Computed values

compound, case, method, remark, result
amorphous SiO2 surface with an OH density of 4.1 nm⁻², "reaction [C4H12NSi]* + Mo(C6H6)2 → [C4H12NSi]Mo(C6H6)* + C6H6 at a full inhibitor layer of bis(dimethylamino)dimethylsilane (bound by SiMe2(NMe2)2 + H* → SiC4H12N* + C2H7N; 2.1 per nm²), less one molecule per cell,, 1.45 nm² periodic slab model", optB88-vdW//r2SCAN+rVV10, "not checked against measurements; from a constrained structure, not a true saddle; one patch of a glass that a learned potential made; the reference layer relaxed to a lower form; the slab has a lower form", activation barrier relative to the adsorbed state 2.58 eV
"clean Si(001)-2×1, calculated in a cell of four dimers", "reaction SiH4(g) → SiH3* + H* (dissociative adsorption) at the two atoms of one dimer (bare Si and bare Si), 1.18 nm² cell", r2SCAN+rVV10, this method missed its lab check on barriers, Ea from the adsorbed state 0.22 eV; transition-state energy relative to the separated reactants -0.19 eV; activation energy of the reverse reaction 2.04 eV